DFT results

| formula | symmetry | system | functional | remark | result |
|---|---|---|---|---|---|
| (110) Ga$_{2}$FeY$_{8}$ surface | C2/m, monoclinic | film 9.5 angstroms in thickness | PBEsol | - | density of states N(E) averaged over approximately E$_{F}$ ± 0.2 eV 1.184 states/eV per atom |
| (101) La$_{4}$Ba$_{2}$As$_{3}$N$_{2}$ surface | I4/mmm, tetragonal | film 9.5 angstroms in thickness | HISS | doubtful: it includes the strain energy of another functional's geometry | γ$_{surf}$ 0.7 J/m2 |
| ZrIrCuAl | F-43m | (110) surface, 4.4 Å film | PBEsol | - | density of states N(E) averaged over approximately E$_{F}$ ± 0.2 eV 1.068 states/eV per atom |
| Ti2Se3 | R-3c | (11-20) surface, 12.5 Å film | r2SCAN+D3(BJ)-ATM | - | density of states N(E) averaged over approximately E$_{F}$ ± 0.2 eV 0.633 states/eV per atom |
| (110) AlCu$_{2}$Ta surface | P4mm, tetragonal | film 6.0 angstroms in thickness | PBEsol | - | E$_{vac}$ − E$_{F}$ 4.4 eV |
| rock-salt strontium oxide | - | Br$_\text{O}$ center, site fraction 1/16 | PBEsol | doubtful: the moment doesn't fit the electron count, so bands are partly filled on this k-mesh | total magnetization of the cell 0.776 μB; max. atomic spin moment m$_{s}$ 0.021 μB |
| (101) Al$_{4}$CoY$_{2}$Ge$_{2}$ surface | I4/mmm, tetragonal | film 8.0 angstroms in thickness | LDA | - | E$_{vac}$ − E$_{F}$ 4.1 eV |
| Ir4Sn3Pb | Imm2 | - | r²SCAN | - | mean interatomic distance between lead and its 6 nearest neighbouring atoms 2.772 Å |